First-principles data

gaseous Si(iPr)F2, name: difluoro(isopropyl)silicon by ωB97M-V//ωB97X-D3(BJ) => Si 3p character of the vertically ionized orbital 42 %, Si 3s character of the vertically ionized orbital 20 %, C 2p character of the vertically ionized orbital 14 %, F 2p character of the vertically ionized orbital 11 %, H 1s character of the vertically ionized orbital 5 %, fraction of the orbital vacated by vertical ionization not spanned by the occupied free-atom shells 6 %
gaseous SiCl2(PMe3), name: dichloro(trimethylphosphine)silicon by ωB97M-V//ωB97X-D3(BJ) => Si 3p character of the vertically ionized orbital 33 %, Si 3s character of the vertically ionized orbital 27 %, Cl 3p character of the vertically ionized orbital 23 %, P 3p character of the vertically ionized orbital 8 %, rms radius of the orbital vacated by ionization without geometry relaxation 2.0 Å
gaseous SiF2I, name: difluoroiodosilyl radical by ωB97M-V//ωB97X-D3(BJ) => Si 3p character of the vertically ionized orbital 28 %, Si 3s character of the vertically ionized orbital 28 %, I 5p character of the vertically ionized orbital 27 %, F 2p character of the vertically ionized orbital 11 %, fraction of the orbital vacated by vertical ionization not spanned by the occupied free-atom shells 5 %, rms radius of the orbital vacated by ionization without geometry relaxation 1.9 Å
gaseous Zr(SiH3)(OMe)3, name: trimethoxo(silyl)zirconium by ωB97M-V//ωB97X-D3(BJ) => Si 3p character of the vertically ionized orbital 57 %, Zr 4d character of the vertically ionized orbital 17 %, H 1s character of the vertically ionized orbital 10 %, Zr 5s character of the vertically ionized orbital 7 %, Si 3s character of the vertically ionized orbital 4 %, fraction of the orbital vacated by vertical ionization not spanned by the occupied free-atom shells 5 %
gaseous SiEt3, name: triethylsilicon by ωB97M-V//ωB97X-D3(BJ) => Si 3p character of the vertically ionized orbital 68 %, C 2p character of the vertically ionized orbital 10 %, Si 3s character of the vertically ionized orbital 10 %, H 1s character of the vertically ionized orbital 8 %, rms radius of the orbital vacated by ionization without geometry relaxation 1.8 Å
gaseous SiH3SiH, name: silylsilylene by ωB97M-V//ωB97X-D3(BJ) => Si 3p character of the vertically ionized orbital 70 %, Si 3s character of the vertically ionized orbital 17 %, H 1s character of the vertically ionized orbital 8 %, fraction of the orbital vacated by vertical ionization not spanned by the occupied free-atom shells 4 %, rms radius of the orbital vacated by ionization without geometry relaxation 1.9 Å
gaseous Hf(SiH3)Cl3, name: trichloro(silyl)hafnium by ωB97M-V//ωB97X-D3(BJ) => Si 3p character of the vertically ionized orbital 52 %, Hf 5d character of the vertically ionized orbital 21 %, H 1s character of the vertically ionized orbital 10 %, Hf 6s character of the vertically ionized orbital 7 %, fraction of the orbital vacated by vertical ionization not spanned by the occupied free-atom shells 6 %, rms radius of the orbital vacated by ionization without geometry relaxation 1.7 Å
gaseous SiF, name: fluorosilylidyne radical by ωB97M-V//ωB97X-D3(BJ) => Si 3p character of the vertically ionized orbital 91 %, F 2p character of the vertically ionized orbital 6 %, rms radius of the orbital vacated by ionization without geometry relaxation 1.6 Å
gaseous SiEtF2, name: ethyldifluorosilicon by ωB97M-V//ωB97X-D3(BJ) => Si 3p character of the vertically ionized orbital 44 %, Si 3s character of the vertically ionized orbital 21 %, C 2p character of the vertically ionized orbital 14 %, F 2p character of the vertically ionized orbital 12 %, fraction of the orbital vacated by vertical ionization not spanned by the occupied free-atom shells 5 %, rms radius of the orbital vacated by ionization without geometry relaxation 1.7 Å
gaseous SiMe2(nPr), name: dimethyl(propyl)silicon by ωB97M-V//ωB97X-D3(BJ) => Si 3p character of the vertically ionized orbital 65 %, H 1s character of the vertically ionized orbital 11 %, Si 3s character of the vertically ionized orbital 11 %, C 2p character of the vertically ionized orbital 9 %, rms radius of the orbital vacated by ionization without geometry relaxation 1.8 Å
gaseous SiMe(OEt), name: ethoxo(methyl)silicon by ωB97M-V//ωB97X-D3(BJ) => Si 3p character of the vertically ionized orbital 38 %, Si 3s character of the vertically ionized orbital 27 %, C 2p character of the vertically ionized orbital 14 %, O 2p character of the vertically ionized orbital 10 %, H 1s character of the vertically ionized orbital 4 %, fraction of the orbital vacated by vertical ionization not spanned by the occupied free-atom shells 4 %
gaseous GeMe3(SiH3), name: trimethyl(silyl)germane by ωB97M-V//ωB97X-D3(BJ) => Si 3p character of the vertically ionized orbital 35 %, Ge 4p character of the vertically ionized orbital 27 %, C 2p character of the vertically ionized orbital 17 %, H 1s character of the vertically ionized orbital 15 %, rms radius of the orbital vacated by ionization without geometry relaxation 2.0 Å
gaseous SiF(NMe2)2, name: bis(dimethylamido)fluorosilicon by ωB97M-V//ωB97X-D3(BJ) => Si 3p character of the vertically ionized orbital 35 %, Si 3s character of the vertically ionized orbital 22 %, N 2p character of the vertically ionized orbital 22 %, F 2p character of the vertically ionized orbital 5 %, C 2p character of the vertically ionized orbital 4 %, H 1s character of the vertically ionized orbital 4 %
gaseous SiCl2(NiPr2), name: dichloro(diisopropylamido)silicon by ωB97M-V//ωB97X-D3(BJ) => Si 3p character of the vertically ionized orbital 29 %, Si 3s character of the vertically ionized orbital 23 %, Cl 3p character of the vertically ionized orbital 20 %, N 2p character of the vertically ionized orbital 19 %, fraction of the orbital vacated by vertical ionization not spanned by the occupied free-atom shells 5 %, rms radius of the orbital vacated by ionization without geometry relaxation 1.9 Å
gaseous SiMe2(NHSiMe3), name: dimethyl(trimethylsilylamido)silicon by ωB97M-V//ωB97X-D3(BJ) => Si 3p character of the vertically ionized orbital 51 %, N 2p character of the vertically ionized orbital 14 %, Si 3s character of the vertically ionized orbital 14 %, C 2p character of the vertically ionized orbital 7 %, H 1s character of the vertically ionized orbital 6 %, fraction of the orbital vacated by vertical ionization not spanned by the occupied free-atom shells 5 %
gaseous SiH2(NH2), name: amidodihydridosilicon by ωB97M-V//ωB97X-D3(BJ) => Si 3p character of the vertically ionized orbital 56 %, N 2p character of the vertically ionized orbital 19 %, Si 3s character of the vertically ionized orbital 13 %, H 1s character of the vertically ionized orbital 8 %, rms radius of the orbital vacated by ionization without geometry relaxation 1.7 Å